First-principles data

formula; space group; system; theory; ionization energy [eV]
AlAs (aluminum arsenide); -; (10-10) film, thickness of about 14 Å, with substitution of the outermost As by P; GGA-PBEsol; 5.5
Si3C2Ge(110) slab; C222_1; 4.5 Å thick film; GGA-PBE; 4.2